First-principles data

formula; symmetry; system; functional; result
AgCuCd2; P4/mmm; -; PBE+D3; "density of states N(E) averaged over approximately EF ± 0.2 eV 0.273 states/eV per atom; mean Fermi velocity ⟨vF⟩ 12.04 10⁵ m/s"
Sr2BiTaO6; Pmm2; at 4 GPa; r2SCAN; computed E_gap 1.96 eV
VHfTaC3; P-3m1; +0.8% uniaxial strain along [0001]; rVV10; density of states N(E) averaged over approximately EF ± 0.4 eV 0.352 states/eV per atom
PtCo₃SiS₂; R3̄m; -; MACE-MPA-0 (machine-learned potential); stiffness matrix element C44 53.66 GPa